Simulation summary

## gas-phase oxidative addition WCp2 + HF → WHCp2F
ωB97X-D3(BJ) results
molar reaction entropy ΔrS at T = 298 K and p = 1 bar: -156.8 J/(mol K)
zero-point vibrational energy contribution to the heat of reaction: 12.3 kJ/mol